TiSiO4 (space group I41/a), +4.5% uniaxial strain along [110], other dimensions held | DFT (PBEsol) (remark: doubtful) | reciprocal of the direction-averaged inverse hole effective mass: 1.353 m_e
ordered RhAl0.5In0.5 (space group P-3m1) | MACE-MPA-0 (machine-learned potential) | formation energy: -0.73 eV/atom